* Ba4ScNb3O12 [Im-3m]: r²SCAN Ba-site Vzz -0.94 ×10²¹ V/m², Ba quadrupolar asymmetry parameter ηQ 0.00, magnitude of CQ(Ba) 5.35 MHz, Ba NQR frequency ν_NQR (highest line) 2.67 MHz, Sc-site Vzz 0.00 ×10²¹ V/m², Nb-site Vzz -8.01 ×10²¹ V/m²
* monoclinic Li3TbSc2Se6 [C2/m]: r²SCAN Sc-site Vzz -0.191 ×10²¹ V/m², Sc quadrupolar asymmetry parameter ηQ 0.43, magnitude of CQ(Sc) 1.02 MHz, Sc NQR frequency ν_NQR (highest line) 0.214 MHz
* tetragonal Y2Rh4Ga3Al [P-4m2]: r²SCAN Y-site Vzz -0.65 ×10²¹ V/m², Y quadrupolar asymmetry parameter ηQ 0.65, Al-site Vzz -0.32 ×10²¹ V/m², Al quadrupolar asymmetry parameter ηQ 0.00, magnitude of CQ(Al) 1.12 MHz, Al NQR frequency ν_NQR (highest line) 0.336 MHz
* cubic In4SnS4 [Pa-3]: r²SCAN+rVV10 Sn-site Vzz -0.112 ×10²¹ V/m², Sn quadrupolar asymmetry parameter ηQ 0.00
* tetragonal Rb2PbI2F2 [I4/mmm]: r²SCAN+rVV10 Rb-site Vzz 1.97 ×10²¹ V/m², Rb quadrupolar asymmetry parameter ηQ 0.00, magnitude of CQ(Rb) 6.36 MHz, Rb NQR frequency ν_NQR (highest line) 3.18 MHz, Pb-site Vzz -23.2 ×10²¹ V/m², Pb quadrupolar asymmetry parameter ηQ 0.00
* hexagonal V5Ge3B [P63/mcm]: r²SCAN Ge-site Vzz -9.42 ×10²¹ V/m², Ge quadrupolar asymmetry parameter ηQ 0.69, magnitude of CQ(Ge) 44.7 MHz, Ge NQR frequency ν_NQR (highest line) 7.15 MHz, B-site Vzz 0.64 ×10²¹ V/m², B quadrupolar asymmetry parameter ηQ 0.00
* trigonal YMgAlGe2 [P3m1]: r²SCAN Y-site Vzz -0.04 ×10²¹ V/m², Mg-site Vzz 0.32 ×10²¹ V/m², Mg quadrupolar asymmetry parameter ηQ 0.00, magnitude of CQ(Mg) 1.54 MHz, Mg NQR frequency ν_NQR (highest line) 0.462 MHz, Al-site Vzz -0.53 ×10²¹ V/m²
* monoclinic Tc3NiP4 [Pm]: r²SCAN Ni-site Vzz -1.81 ×10²¹ V/m², Ni quadrupolar asymmetry parameter ηQ 0.60, magnitude of CQ(Ni) 7.08 MHz, Ni NQR frequency ν_NQR (highest line) 3.75 MHz
* rhombohedral RhTi3Te6 [R-3]: r²SCAN Rh-site Vzz -0.16 ×10²¹ V/m², Rh quadrupolar asymmetry parameter ηQ 0.00, Te-site Vzz 16.4 ×10²¹ V/m², Te quadrupolar asymmetry parameter ηQ 0.05
* CaCo4Sn4Ge2 [I-42m]: r²SCAN Ca-site Vzz 3.92 ×10²¹ V/m², Ca quadrupolar asymmetry parameter ηQ 0.00, magnitude of CQ(Ca) 3.87 MHz, Ca NQR frequency ν_NQR (highest line) 0.829 MHz, Co-site Vzz -4.50 ×10²¹ V/m², Co quadrupolar asymmetry parameter ηQ 0.14
* tetragonal MgHfZr2C [P4/mmm]: r²SCAN Mg-site Vzz -0.10 ×10²¹ V/m², Mg quadrupolar asymmetry parameter ηQ 0.00, magnitude of CQ(Mg) 0.466 MHz, Mg NQR frequency ν_NQR (highest line) 0.140 MHz, Hf-site Vzz -56.1 ×10²¹ V/m², Hf quadrupolar asymmetry parameter ηQ 0.00
* triclinic KMg3AlSi3O10(OH)2 [P1]: r²SCAN K-site Vzz 1.08 ×10²¹ V/m², K quadrupolar asymmetry parameter ηQ 0.08, magnitude of CQ(K) 1.58 MHz, K NQR frequency ν_NQR (highest line) 0.791 MHz, Al-site Vzz -0.61 ×10²¹ V/m², Al quadrupolar asymmetry parameter ηQ 0.04
* Na3AcBi2S6 [C2/m]: r²SCAN+rVV10 Bi-site Vzz 1.15 ×10²¹ V/m², Bi quadrupolar asymmetry parameter ηQ 0.51, magnitude of CQ(Bi) 11.8 MHz, Bi NQR frequency ν_NQR (highest line) 1.92 MHz, Ac-site Vzz 10.1 ×10²¹ V/m², Ac quadrupolar asymmetry parameter ηQ 0.23
* tetragonal Ca2Pd4Sn3Ge [P-4m2]: r²SCAN Ca-site Vzz 0.69 ×10²¹ V/m², Ca quadrupolar asymmetry parameter ηQ 0.32, magnitude of CQ(Ca) 0.678 MHz, Ca NQR frequency ν_NQR (highest line) 0.144 MHz, Ge-site Vzz -7.54 ×10²¹ V/m², Ge quadrupolar asymmetry parameter ηQ 0.00
* hexagonal BaGaSi [P-6m2]: r²SCAN Ba-site Vzz -1.90 ×10²¹ V/m², Ba quadrupolar asymmetry parameter ηQ 0.00, magnitude of CQ(Ba) 10.8 MHz, Ba NQR frequency ν_NQR (highest line) 5.42 MHz, Ga-site Vzz 0.68 ×10²¹ V/m², Ga quadrupolar asymmetry parameter ηQ 0.00
* tetragonal CaScAu4 [P4/mmm]: r²SCAN Ca-site Vzz 0.27 ×10²¹ V/m², Ca quadrupolar asymmetry parameter ηQ 0.00, magnitude of CQ(Ca) 0.266 MHz, Ca NQR frequency ν_NQR (highest line) 0.057 MHz, Sc-site Vzz -0.52 ×10²¹ V/m², Sc quadrupolar asymmetry parameter ηQ 0.00
* tetragonal YPt7P2 [I4/mmm]: r²SCAN Y-site Vzz 0.25 ×10²¹ V/m², Y quadrupolar asymmetry parameter ηQ 0.00, P-site Vzz 1.00 ×10²¹ V/m², P quadrupolar asymmetry parameter ηQ 0.00
* orthorhombic Li5AlS4 [Pmmn]: r²SCAN Al-site Vzz -0.59 ×10²¹ V/m², Al quadrupolar asymmetry parameter ηQ 0.70, magnitude of CQ(Al) 2.10 MHz, Al NQR frequency ν_NQR (highest line) 0.583 MHz
* tetragonal Bi2CmO4I [P4/mmm]: r²SCAN Bi-site Vzz -17.4 ×10²¹ V/m², Bi quadrupolar asymmetry parameter ηQ 0.00, magnitude of CQ(Bi) 178 MHz, Bi NQR frequency ν_NQR (highest line) 29.6 MHz, O-site Vzz 7.01 ×10²¹ V/m², O quadrupolar asymmetry parameter ηQ 0.82
* tetragonal K2TeBr4 [I4/mmm]: r²SCAN+rVV10 K-site Vzz 0.22 ×10²¹ V/m², K quadrupolar asymmetry parameter ηQ 0.00, magnitude of CQ(K) 0.314 MHz, K NQR frequency ν_NQR (highest line) 0.157 MHz, Te-site Vzz -152 ×10²¹ V/m², Te quadrupolar asymmetry parameter ηQ 0.00
* orthorhombic Y3Ni5Si [Imma]: r²SCAN Si-site Vzz -0.77 ×10²¹ V/m², Si quadrupolar asymmetry parameter ηQ 0.70
* monoclinic Ag2Al [P21/m]: r²SCAN Al-site Vzz -0.85 ×10²¹ V/m², Al quadrupolar asymmetry parameter ηQ 0.55, magnitude of CQ(Al) 3.00 MHz, Al NQR frequency ν_NQR (highest line) 0.855 MHz
* CaRh3GaGe [P-6m2]: r²SCAN Ca-site Vzz 1.14 ×10²¹ V/m², Ca quadrupolar asymmetry parameter ηQ 0.00, magnitude of CQ(Ca) 1.12 MHz, Ca NQR frequency ν_NQR (highest line) 0.240 MHz, Rh-site Vzz 7.71 ×10²¹ V/m², Rh quadrupolar asymmetry parameter ηQ 0.28
* tetragonal VWMo [I4mm]: r²SCAN V-site Vzz 0.08 ×10²¹ V/m², V quadrupolar asymmetry parameter ηQ 0.00, magnitude of CQ(V) 0.099 MHz, V NQR frequency ν_NQR (highest line) 0.021 MHz, W-site Vzz -0.69 ×10²¹ V/m², W quadrupolar asymmetry parameter ηQ 0.00